Computed values

We ran HSE06 at r2SCAN's lattice on a vacancy–hydrogen defect pair (Va_O–Hᵢ) in monoclinic zirconia [P2₁/c, monoclinic] (charge +1, at a 3-fold site of O, C1 symmetry, local vibrational mode: the highest of 2) (remark: the H fills the vacancy) and found that its harmonic frequency ω is 1318 cm^-1. We ran r2SCAN on HSE06 geometries on the zirconium interstitial (Zrᵢ) in silicon (charge +2, spin 1, about C3v symmetry, nucleus: Si with 4 Si at 2.33 to 2.36 Å, 4.85 Å from the atom with the most spin, mean of 3 alike) (remark: the isotropic part lacks core polarization) and found that its isotropic HFCC of ²⁹Si is -11.1 MHz and its anisotropic ²⁹Si hyperfine constant b (A∥ = a + 2b) is -0.75 MHz.